DFT results

r²SCAN with independent particles and HSE06's gap, where absorption reaches 1 per μm predicts that GaGe₂AsH₂Cl₂ in P3m1, #156 has a photon energy at α = 1 × 10⁴ cm⁻¹ of 1.64 eV.
r2SCAN predicts that ScMn₄Co₈Ga₃ in Pm-3m, #221 has a volume of 12.0 Å^3/atom.
PBEsol predicts that Bi₇Pt₁₀O₂₄ in P1, #1 has a shear modulus of elasticity of 46 GPa and a Young's modulus of elasticity of 124 GPa.
r2SCAN gives TaMn₁₁Ga₃Sn in Pm-3m, #221 a site magnetic moment (max.) of 3.96 Bohr magnetons, a saturation magnetic polarisation J_s of 0.77 T, a magnitude of the spin polarization at the Fermi level of 6 % and an energy of the lowest non-ferromagnetic order relative to the ferromagnetic state of -211 meV per magnetic atom.
r²SCAN+rVV10 gives Ca₂PbGeTe₄ in Cm, #8 a magnetic moment of 0.00 μB per atom.
r2SCAN predicts that Ti₂MoC₂N in P6₃/mmc, #194 has a ρ_ph(300 K) along the best-conducting direction (r2SCAN) of 73.51 μΩ-cm, a ratio of the largest to the smallest principal resistivity calculated with r2SCAN of 1.27, a phonon-limited resistivity at 77 K from the Ziman formula (r2SCAN) of 6.67 μΩ-cm, a r2SCAN phonon-limited TCR at room temperature of 0.441 % per K, a Drude momentum relaxation time at room temperature calculated with r²SCAN of 5.1 fs and a r2SCAN plasma frequency of 3.34 eV.
r2SCAN predicts that a Ba₃SrSc₂Ta₂O₁₂(001) slab in P2₁/m, #11 has a surface formation energy of 1.19 J/m^2.
r2SCAN predicts that Zr₂AlN in P6₃/mmc, #194 (spin-orbit: if heavy) has a phonon-limited resistivity along the most conductive direction at room temperature of 22.50 μΩ-cm, a resistivity anisotropy ρ_max/ρ_min of 1.34, a phonon-limited resistivity at 77 K from the Ziman formula (r2SCAN, including any spin-orbit correction) of 2.69 μΩ-cm, a relative increase in electron-phonon resistivity with temperature at room temperature in r²SCAN (spin-orbit correction included, if any) of 0.401 % per K, a r2SCAN Drude scattering time τ of electrons at room temperature, including any SOC correction of 11.9 fs and a bare plasma frequency from the r2SCAN functional, after any correction for spin-orbit effects of 4.08 eV.